DFT results

Formula & System & Method & ¹⁷O isotropic hyperfine coupling constant [MHz] & ¹⁷O axial hyperfine parameter b with A∥ = a + 2b [MHz] & ¹⁷O quadrupolar coupling constant C_Q [MHz] & η_EFG & Local spin population from Voronoi analysis [electrons] & Integrated s spin density inside the atomic PAW sphere [electrons] \\
\hline
alpha-quartz silicon(IV) oxide & (C_O + Ge_Si) complex, charge 0, spin 1, about C1 symmetry, nucleus: O with 1 Si at 1.60 Å and 1 Ge at 1.74 Å, 2.93 Å from the atom with the most spin & hybrid DFT (HSE06) & -4.98 & -1.33 & -6.16 & 0.43 & 0.016 & 0.001 \\